Simulation summary

diamond cubic silicon [Fd3̄m], complex of a substitutional Sn atom and N in an interstitial position, μ_tot(q = 0) = 1 μB, μ_tot(q = -1) = 0 μB, q = 0 in a metastable atomic configuration | HSE06 + one-dimensional multiphonon theory (remark: such values missed their lab check badly, and real capture can be far faster) | direct nonradiative multiphonon electron capture cross section at room temperature, initial charge state 0: 2.8e-14 cm² | direct nonradiative multiphonon electron capture cross section at T = 150 K, initial charge state 0: 4e-14 cm² | direct nonradiative multiphonon electron capture cross section at T = 450 K, initial charge state 0: 2.1e-14 cm² | electron trapping coefficient at room temperature via direct multiphonon emission, trap charge state 0 prior to capture: 5.7e-07 cm³/s | thermal activation energy of σn near 300 K, electron capture at q = 0: -0.02 eV
HfO2 [Pca21], In on Hf's site, net spin 2 μB at charge +1 and 1 μB at charge 0 | DD-r2SCAN + one-dimensional multiphonon theory with HSE06 coupling (remark: the same atoms are lower as another defect; from an extrapolated curve; near or past the s-wave limit, so it only shows fast capture; such values missed their lab check badly, and real capture can be far faster) | direct multiphonon hole capture cross-section at room temperature, charge state 0: 2.2e-14 cm²
hexagonal lanthanum oxide [P3̄m1], Cr replacing La, net magnetization 0 μB (q = +3), 1 μB (q = +2) | HSE06 + one-dimensional multiphonon theory (remark: the host also self-traps holes; such values missed their lab check badly, and real capture can be far faster) | direct multiphonon hole capture cross-section at room temperature, charge state +2: 2.1e-18 cm² | direct multiphonon hole capture cross-section at 150 K, charge state +2: 2.5e-19 cm² | direct multiphonon hole capture cross-section at 450 K, charge state +2: 5e-18 cm² | direct multiphonon hole capture coefficient at room temperature for the defect in charge state +2: 1.6e-11 cm³/s | activation energy of the hole capture cross section near 300 K for charge state +2: 0.06 eV
zinc-blende gallium arsenide, complex of an As vacancy and H in an interstitial position, net magnetization 1 μB (q = +1), 0 μB (q = 0) | r2SCAN + one-dimensional multiphonon theory with HSE06 coupling (remark: one charge is never the lowest (negative U); one vibration describes it poorly; from an extrapolated curve; such values missed their lab check badly, and real capture can be far faster) | direct multiphonon hole capture cross-section at room temperature, charge state 0: 4.2e-17 cm²
α-quartz silica, B in an interstitial position, μ_tot(q = 0) = 1 μB, μ_tot(q = -1) = 0 μB, q = -1 in a metastable atomic configuration | r2SCAN + one-dimensional multiphonon theory with HSE06 coupling (remark: one charge is never the lowest (negative U); a lower electronic state was found; one vibration describes it poorly; such values missed their lab check badly, and real capture can be far faster) | direct nonradiative multiphonon electron capture cross section at room temperature, initial charge state 0: 1.2e-18 cm²
rock-salt magnesium oxide, Ga replacing Mg, net magnetization 0 μB (q = +1), 1 μB (q = 0) | HSE06 + one-dimensional multiphonon theory (remark: one charge is never the lowest (negative U); from an extrapolated curve; near or past the s-wave limit, so it only shows fast capture; such values missed their lab check badly, and real capture can be far faster) | direct nonradiative multiphonon electron capture cross section at room temperature, initial charge state +1: 9.8e-14 cm² | direct nonradiative multiphonon electron capture cross section at T = 150 K, initial charge state +1: 1.1e-13 cm² | direct nonradiative multiphonon electron capture cross section at T = 450 K, initial charge state +1: 1.3e-13 cm² | electron trapping coefficient at room temperature via direct multiphonon emission, trap charge state +1 prior to capture: 1.9e-06 cm³/s | thermal activation energy of σn near 300 K, electron capture at q = +1: 0.01 eV
β-Si3N4 [P63/m], Ti on Si's site next to interstitial H, net spin 1 μB at charge 0 and 0 μB at charge -1, in a metastable form at charge 0 | r2SCAN + one-dimensional multiphonon theory with HSE06 coupling (remark: a lower electronic state was found; one vibration describes it poorly; from an extrapolated curve; other routes probably dominate; such values missed their lab check badly, and real capture can be far faster) | direct multiphonon hole capture cross-section at room temperature, charge state -1: 1.3e-16 cm²
InGaZnO₄ (IGZO) [P2/m], complex of N replacing O and a Zn-on-Ga antisite, ordered cation arrangement, at the O site with 2 Ga and 2 Zn nearest neighbours, mean distance 1.99 Å, net magnetization 2 μB in charge state 0 and 1 μB in charge state -1, metastable structure in charge state -1 | HSE06 + one-dimensional multiphonon theory (remark: one charge is never the lowest (negative U); the pair isn't bound at some charges; other routes probably dominate; near or past the s-wave limit, so it only shows fast capture; such values missed their lab check badly, and real capture can be far faster) | direct multiphonon hole capture cross-section at room temperature, charge state -1: 8.3e-15 cm² | direct multiphonon hole capture cross-section at 150 K, charge state -1: 9.2e-15 cm² | direct multiphonon hole capture cross-section at 450 K, charge state -1: 9.7e-15 cm² | direct multiphonon hole capture coefficient at room temperature for the defect in charge state -1: 6.7e-08 cm³/s | activation energy of the hole capture cross section near 300 K for charge state -1: 0.01 eV